First-principles data

In the lab, unstrained AlN (P63mc) shows an electronic permittivity of 4.6 and a refractive index of 2.15 (infrared). r2SCAN predicts that layered hexagonal AlN (P63/mmc) (+1.5% biaxial strain in the (10-10) plane) has a lowest optical phonon frequency at Γ (imaginary shown as negative) of 152.6 cm^-1, a ⟨ε∞⟩ of 4.343 and a directionally averaged long-wavelength refractive index of 2.084.

MACE-MPA-0 (machine-learned potential) predicts that γ-MoC (uniaxial strain ε = +1% along [0001]) has a lowest optical phonon frequency at Γ (imaginary shown as negative) of 439.3 cm^-1.

PBE gives Ru2NbTi (Fm-3m, #225) a lowest optical phonon frequency at Γ (imaginary shown as negative) of 171.1 cm^-1.

PET-MAD-S 1.6 (machine-learned potential) predicts that ordered Cd0.25Mg0.75S0.25Te0.75 (Pmm2, #25) has a lowest optical phonon frequency at Γ (imaginary shown as negative) of 36.79 cm^-1.

SevenNet-0 (machine-learned potential) gives Zr2NSe (P4/mmm, #123) a lowest optical phonon frequency at Γ (imaginary shown as negative) of -219.7 cm^-1.

PET-OMat-S (machine-learned potential) predicts that ZrC (P6_3/mmc, #194) (P = 15 GPa) has a lowest optical phonon frequency at Γ (imaginary shown as negative) of 220.4 cm^-1.

PET-OMAD-S (machine-learned potential) gives Ga5P2Bi3 (Imm2, #44) a lowest optical phonon frequency at Γ (imaginary shown as negative) of 28.19 cm^-1.

r2SCAN predicts that ordered InP0.5Sb0.5 (P3m1, #156) has a lowest optical phonon frequency at Γ (imaginary shown as negative) of 39.54 cm^-1.